Calculated properties

Ru2Ni (space group Cmcm), (001) surface, 10.5 Å film / mBEEF / workfunction 5.08 eV
PdCo₄Sc₅(101) surface (space group #123), 9.1 Å thick film / DFT-LDA / workfunction 3.11 eV
Al₅Ag₂Ni (space group #160), Zn_Ag (next to 6 Ag and 6 Al), 1/8 substitution / WC (remark: doubtful: it includes the strain energy of another functional's geometry) / substitution energy E_sub 0.09 eV
MgCa₂PAs(010) surface (space group #36), 7.9 Å thick film / r²SCAN / E_vac − E_CBM 1.95 eV